Simulation summary

When the recoil ejection of N from the surface of TiN(100), initially bare, with N swapped for 3 Cl at 2.8 nm⁻² (N recoil perpendicular to and away from the surface, site 2.65 Å below the outermost atom, 4 N–Ti surface bonds, cell area 0.71 nm², 0 K) is calculated with PBEsol on r²SCAN geometries (remark: not checked against measurements), the energy required to fully detach neutral N without re-optimisation of any atomic positions is 8.76 eV.

When the band of the skeletal bend at SiH2 bonded to N and O (mixed with the skeletal bend at C bonded to three C and N; rock of CH3 bonded to C; one mode per cell) at the reacting site before the step O-H* + O-SiH2(NHtBu)* → (O)2SiH2* + tBuNH2 (earlier: SiH2(NHtBu)2 binds at O-H and loses NHtBu as tBuNH2) on OH-terminated amorphous InGaZnO4 (6.9 OH nm⁻²) (1.2 nm² per periodic cell) is calculated with r²SCAN+rVV10 (remark: not checked against measurements; one small patch, and a learned potential made the glass), the IR intensity per cell from the dynamic dipole normal to the surface is 1.5 km/mol.

We ran B3LYP-D4/C-PCM on the first transition state in the aqueous oxidation of the Si-Ge bond of Si(GeH3)(OH)2-GeH3 (a cluster model of SiGe) by HO2⁻ (no further explicit waters, etchant at 1 mol/L, multistep oxidation; at this point: Si-O forms and H transfer) and found that its internuclear distance of the scissile Si–Ge bond to the leaving group is 2.391 Å, its absolute value of the imaginary frequency is 129 1/cm, its silicon–oxygen separation along the forming bond is 2.469 Å and its angle of the bond being formed to the leaving-group bond is 76 deg.

When the etch step (*C)Si(OH)3 + H2O(g) + H2O(g) → *CH + H2O(g) + Si(OH)4(g) (H2O breaking the last Si-C back bond, with a second H2O as the proton's relay; once the site has reacted with 2 H2O) on (0001) face of 4H-SiC with one hydrogen atom bonded to every surface silicon atom (A_cell = 0.98 nm²) is calculated with HSE06-D3(BJ)//r²SCAN+rVV10 (remark: not checked against measurements; on the hexagonally stacked one of this polytype's two terraces), the combined adsorption energy E_ads of both molecules in the pre-reaction complex (negative if favourable) is -1.10 eV.

When AlN in F-43m (shear plane (111), shear direction [1-10], remaining stresses zero) is calculated with r²SCAN, the deformation energy (21% strain in shear) is 111.7 meV/atom, the deformation energy (24.5% strain in shear) is 144.9 meV/atom, the deformation energy (28% strain in shear) is 179.9 meV/atom, the deformation energy (30.2% strain in shear) is 202.5 meV/atom, the deformation energy (31.5% strain in shear) is 215.6 meV/atom and the deformation energy (33.2% strain in shear) is 232.9 meV/atom.

We ran r²SCAN on Cr migration by the interstitial mechanism in Ta2N in P-31m (remark: not checked against measurements) and found that its barrier to migration parallel to the (001) plane is 0.94 eV, its activation energy for migration in three dimensions is 1.01 eV, its formation energy of the highest transition state for Cr migration, referenced to bulk Cr is 7.45 eV, its ΔE (true interstitial − most stable form, on a host atom's site) is 0.14 eV and its interstitial migration energy Em along a path that never takes a substitutional site is 0.80 eV.

When an O atom (bonded to 4 In at 2.06 to 2.32 Å) in amorphous In-Ga-Zn-O (In:Ga:Zn = 4:1:1) (pristine structure from quench run 5) is calculated with r²SCAN (remark: such values missed their lab check; a learned potential made the glass; the sign means little, as η is near 1), the ¹⁷O C_Q is 2.08 MHz and the η (EFG) is 0.92.

When the O atom (of those within 4 Å) whose 1s level changes most at an O vacancy (charge +2) in amorphous In-Ga-Zn-O (In:Ga:Zn = 3:1:2) is calculated with r²SCAN with a full core hole (remark: such values missed their lab check; a learned potential made the glass; some sites aren't minima in HSE06; some sites include a lasting rearrangement of the glass), the per-atom defect-induced shift of the O K-edge centroid, averaged over the 3 O sites coordinated by 3 In is 0.06 eV and the mean O K-edge center-of-mass shift with respect to the defect-free structure at the same site, 3 sites bonded to 1 In, 1 Ga and 1 Zn is -0.34 eV.

When the Se_Si–Zn_Si center in diamond cubic Si (net charge +1, electron spin 1/2, roughly Cs local symmetry) is calculated with HSE (remark: probably depends on the cell's size), the integrated spin density summed over all Se sites is 0.01 electrons, the integrated spin density summed over all Si sites is 0.88 electrons and the integrated spin density summed over all Zn sites is 0.12 electrons.

We ran PW6B95-D3(BJ)//ωB97X-D3(BJ) on VOCl3 + SiCl2 → VO(SiCl3)Cl2 (insertion, gas phase) (remark: the same calculation in ωB97M-V missed its lab check on activation energies; part of the path wasn't followed, so the barrier may be higher) and found that its 298 K enthalpy of the transition structure on the singlet PES relative to infinitely separated reactants is -6.1 kJ mol⁻¹.

When a single Sn adatom at a B step (with a triangular microfacet) of Pt(111) is calculated with transition-state theory on r²SCAN+rVV10 with PBEsol's prefactor (remark: this method missed its lab check on barriers; the slab's magnetism may be an artefact; the prefactor is assumed, and may be tenfold off), the single-path rate of adatom descent at the step via atomic exchange at 25 °C is 2.4 s⁻¹, the single-path rate of adatom descent at the step via atomic exchange at 100 °C is 580 s⁻¹, the single-path rate of adatom descent at the step via atomic exchange at 250 °C is 310000 s⁻¹ and the single-path rate of adatom descent at the step via atomic exchange at 400 °C is 9.9e+06 s⁻¹.

When the P-4m2 phase of GaAlAs2 with silicon substituted for 3.12% of its gallium atoms (3.4×10²⁰ dopants per cm³) (ordered-alloy model, periodic arrangement of neutral dopant atoms, cell size and shape as in the undoped r2SCAN bulk) is calculated with r²SCAN (remark: the same calculation in HSE06 missed its lab check), the SOC-induced change in the optical effective mass (undoped host, rigid-band approximation, same electron concentration) is 0.0 %.

When a Cl atom (bonded to N of the surface) of reacted Cl2 (split into Cl (on N) and Cl (on Ga)) on bare GaN(10-10) (coverage 1.01 per nm²) is calculated with r²SCAN ΔSCF on r²SCAN+rVV10 geometries (remark: not checked against measurements; other products may be lower; less sure, as electrons probably drifted into a level that the hole pulls down), the chemical shift ΔEb of the chlorine 2p3/2 binding energy relative to chlorine bonded to chlorine in Cl2 vapour is -2.83 eV and the Cl 2p3/2 binding-energy shift due to final-state effects (relative to Cl bonded to Cl in Cl2 gas) is -2.60 eV.

When the N_O–Ti_Hf center in ferroelectric orthorhombic HfO2 (charge 0, spin 1/2, on the O site with 3 Hf at a mean 2.10 Å, about C1 symmetry, nucleus: O with 2 Hf at 2.04 to 2.14 Å and 1 Ti at 2.07 Å, 2.61 Å from the atom with the most spin) is calculated with PBEsol on HSE06 geometries (remark: this charge is never the stable one; the electron may be partly the host's own), the isotropic ¹⁷O HFCC is -7.00 MHz, the anisotropic ¹⁷O hyperfine coupling constant b (A∥ = a + 2b) is -8.82 MHz, the ¹⁷O NQCC is 1.32 MHz and the Voronoi spin population of the atom is 0.055 electrons.

We ran HSE on the Al_B–B_N center in hexagonal BN (at the measured lattice, charge -1, spin 1/2, about Cs symmetry, nucleus: N with 3 B at 1.42 to 1.53 Å, 2.62 Å from the atom with the most spin, mean of 2 alike) and found that its smallest-magnitude principal value of the ¹⁴N hyperfine tensor is 5.15 MHz, its principal component of A(¹⁴N) with the second-largest magnitude is 5.23 MHz, its ¹⁴N HFC tensor principal value of greatest magnitude is 9.27 MHz and its core-polarization contribution to the ¹⁴N isotropic hyperfine coupling constant is -1.08 MHz.

When N substituting for O near the a-Al2O3/a-InGaZnO4 interface (at a depth of 0.4 Å in amorphous Al2O3 from interface 2, with 2 Al and 2 In nearest neighbors) is calculated with HSE (remark: one site in one model; a metastable level; includes a wider rearrangement of the stack; this method missed its lab check; includes rebonding), the configuration coordinate displacement ΔQ for the +1/0 transition is 21.7 amu^½ Å.